Calculations on one Kr atom in non-crystalline SiO2 (at the migration bottleneck of one glass model, inside a ring with 7 Si and 7 O members, centred 2.11 Å from the nearest atom before gas insertion, tightest contact 2.77 Å from guest Kr to host O) with r2SCAN+rVV10 (remark: a learned potential made the glass) yield a length of the hop over the barrier of 4.9 Å, a largest net move of an atom of the glass in the hop over the barrier of 0.7 Å, a barrier of that single hop from its shallower side (at coarser settings) of 1.05 eV and a barrier of that single hop from its deeper side (at coarser settings) of 1.34 eV.

Calculations on one N2 molecule in amorphous SiO2 network averaging 1/6 OH group per Si atom (model stoichiometry Si36O75H6) (at the migration bottleneck of one glass model, inside a ring with 7 Si and 7 O members, centred 2.01 Å from the nearest atom before gas insertion, tightest contact 2.50 Å from guest N to host O) with r2SCAN+rVV10 (remark: the glass is a bond-switching model) yield a length of the hop over the barrier of 4.9 Å, a largest net move of an atom of the glass in the hop over the barrier of 0.5 Å, a barrier of that single hop from its shallower side (at coarser settings) of 0.37 eV and a barrier of that single hop from its deeper side (at coarser settings) of 1.25 eV.